Simulation summary

* Rh₆Zr₂B in #225: r2SCAN CIE 1976 lightness 76, a* value 2, CIELAB yellow-blue coordinate b* -5, chroma (C*ab) 5
* Zn₅Rh₄Ni in #123: r2SCAN CIE 1976 lightness 77, a* value 0.00, CIELAB yellow-blue coordinate b* 1, chroma (C*ab) 1
* CuRh₂Ti₃ in #123: r2SCAN CIE 1976 lightness 71, a* value 9, CIELAB yellow-blue coordinate b* 0.00, chroma (C*ab) 9
* Al₇Zr₆ in #166: r2SCAN CIE 1976 lightness 80, a* value 0.00, CIELAB yellow-blue coordinate b* 5, chroma (C*ab) 5
* C14 Os₂Hf: r2SCAN CIE 1976 lightness 82, a* value 1, CIELAB yellow-blue coordinate b* 2, chroma (C*ab) 2
* IrGa2Al in Cmcm: r2SCAN CIE 1976 lightness 74, a* value -2, CIELAB yellow-blue coordinate b* 0.00, chroma (C*ab) 2
* Zr₃P₂ in #62: r2SCAN CIE 1976 lightness 74, a* value 4, CIELAB yellow-blue coordinate b* 5, chroma (C*ab) 6
* In₁₂AgCa₃ in #123: r2SCAN CIE 1976 lightness 93, a* value -1, CIELAB yellow-blue coordinate b* 2, chroma (C*ab) 2
* Ga₄IrNiY₂ in #38: r2SCAN CIE 1976 lightness 78, a* value -1, CIELAB yellow-blue coordinate b* 8, chroma (C*ab) 8
* Bi₂Nb in #12: r2SCAN+rVV10 CIE 1976 lightness 79, a* value 0.00, CIELAB yellow-blue coordinate b* 0.00, chroma (C*ab) 0.00
* Co₃CrZr₂ in #166: r2SCAN CIE 1976 lightness 82, a* value 0.00, CIELAB yellow-blue coordinate b* 0.00, chroma (C*ab) 0.00
* Au₉Pd₂Ca₃ in #71: r2SCAN CIE 1976 lightness 76, a* value 1, CIELAB yellow-blue coordinate b* -1, chroma (C*ab) 1
* ScY₃Ba₃Te₈ in #166: r2SCAN+rVV10 CIE 1976 lightness 54, a* value -6, CIELAB yellow-blue coordinate b* -9, chroma (C*ab) 11
* Sc4Ni2InGe4 in C2/m: r2SCAN CIE 1976 lightness 75, a* value 1, CIELAB yellow-blue coordinate b* 2, chroma (C*ab) 3
* Zn₂Ir₃Hf in #65: r2SCAN CIE 1976 lightness 74, a* value 1, CIELAB yellow-blue coordinate b* 0.00, chroma (C*ab) 1
* Pd₄Sr₂AsP₃ in #115: r2SCAN CIE 1976 lightness 80, a* value -5, CIELAB yellow-blue coordinate b* 28, chroma (C*ab) 29
* LaY2InN in P4/mmm: r2SCAN CIE 1976 lightness 76, a* value 1, CIELAB yellow-blue coordinate b* 1, chroma (C*ab) 1
* Co3Ir in Cmmm: r2SCAN CIE 1976 lightness 83, a* value 0.00, CIELAB yellow-blue coordinate b* 4, chroma (C*ab) 4
* Hf₃Sc in #59: r2SCAN CIE 1976 lightness 79, a* value -6, CIELAB yellow-blue coordinate b* 1, chroma (C*ab) 6
* Ni8BAs2 in C2/m: r2SCAN CIE 1976 lightness 77, a* value 0.00, CIELAB yellow-blue coordinate b* 4, chroma (C*ab) 4
* Ba2ScIrO6 in Fm-3m: r2SCAN CIE 1976 lightness 54, a* value -9, CIELAB yellow-blue coordinate b* 6, chroma (C*ab) 11
* Fe₂CeP₂ in #139: r2SCAN CIE 1976 lightness 76, a* value 3, CIELAB yellow-blue coordinate b* 9, chroma (C*ab) 9
* GaCoFe₂N in #123: r2SCAN CIE 1976 lightness 73, a* value 0.00, CIELAB yellow-blue coordinate b* -1, chroma (C*ab) 1
* CaNi2Al in P63/mmc: r2SCAN CIE 1976 lightness 76, a* value 1, CIELAB yellow-blue coordinate b* -2, chroma (C*ab) 2